M-type lutetium orthotantalate by r2SCAN meta-GGA => formation energy -3.55 eV per atom
PScZr2 in Cmcm by HSE06 hybrid DFT => D(E) averaged from about 0.2 eV below to about 0.2 eV above EF 0.674 states/eV per atom
KLiO(0 0 1) slab in Cmce, 6.4 Å film by r2SCAN meta-GGA => surface formation energy 0.85 J m⁻²
Bi2SbSe3 in P-3m1, Sn(Bi) (site 2 of 2), 1 in 12 by r2SCAN+D3(BJ)-ATM => substitution energy E_sub 0.07 eV
CaO7Ti2Zr in C2, O(i)×, 33-atom cell, from the pure elements by r2SCAN+D3(BJ) => energy of formation 0.58 eV
RuRh2NiAl4 in P4mm, (110) surface, 6.3 Å film by HSE06 hybrid DFT => D(E) averaged from about 0.2 eV below to about 0.2 eV above EF 0.265 states/eV per atom
Br2H12Sr7 in P-6, V(Br)× (23-fold site), 63-atom cell by r2SCAN+D3(BJ)-ATM => cell spin magnetic moment 1 μB, largest local magnetic moment (spin contribution) 0.014 μB
InZnZr4 in C2/m by r2SCAN meta-GGA => cell volume per atom 21.4 Å^3/atom
CuNiSb2(10-10) slab in P-3m1, 7.0 Å film by DFT-LDA => surface formation energy 0.92 J m⁻²
Cu7Ge in Fm-3m, Sb(Ge), 1 in 4 by DFT (PBEsol) (remark: doubtful) => D(E) averaged from about 0.4 eV below to about 0.4 eV above EF 0.316 states/eV per atom
As4Ga3In4Sb3 in Cm, As(i)×, 42-atom cell by HSE06 hybrid DFT => theoretical E_LUMO − E_HOMO 0.000 eV
Br4KPdRb in Pmmm, Ba(Rb), 1 in 8 by PET-MAD-S 1.6 (machine-learned potential) => substitution energy E_sub -2.75 eV
Ga2SSe in R3m, sheet, 1 layer by r2SCAN+D3(BJ) => cleaving energy 0.26 J m⁻²
AsAu2BiCs4 in Amm2, Li(i)×, 32-atom cell, from the pure elements by DFT (PBEsol) (remark: doubtful) => energy of formation 0.87 eV
Ir3LaZn2 in P6/mmm by vdW-DF-C09 => D(E) averaged from about 0.4 eV below to about 0.4 eV above EF 0.831 states/eV per atom
FeGeOSe in Pca21 by rVV10 (remark: not the ground state) => largest local magnetic moment (spin contribution) 3.244 μB
CaSe4Y2(1 1 0) slab in Imma, 8.7 Å film by r2SCAN+rVV10 => surface formation energy 0.56 J m⁻²
SrRh2B2N in I4/mmm, Ca substituting for Sr, 1 in 5 by HSE06 hybrid DFT => D(E) averaged from about 0.4 eV below to about 0.4 eV above EF 0.166 states/eV per atom
Mo3N2 in R-3m by DFT (PBEsol) => theoretical band gap 0.00 eV
Ba3Fe2O9Zn in P-3m1, Sr(Ba) (site 1 of 2), 1 in 6 by DFT (PBEsol) => D(E) averaged from about 0.4 eV below to about 0.4 eV above EF 0.305 states/eV per atom, spin polarisation of the electronic states near the Fermi level -17.18 %, cell spin magnetic moment 12.29 μB, largest local magnetic moment (spin contribution) 2.308 μB
Rb2LiCrBr6 in P-3m1, (10-10) surface, 6.3 Å film by HSE06 hybrid DFT => VBM depth below vacuum 6.51 eV
CSi5 in P-6m2 by GFN1-xTB (tight binding) => D(E) averaged from about 0.4 eV below to about 0.4 eV above EF 0.139 states/eV per atom
Ag2Al3CuW2 in P4mm, Cu(Ag)×, 32-atom cell, from the pure elements by r2SCAN+SOC (remark: doubtful: it includes the strain energy of another functional's geometry) => energy of formation -0.40 eV
thallium gallium selenide in I4/mcm by GW (G0W0 from PBE) => theoretical minimum direct band gap 1.068 eV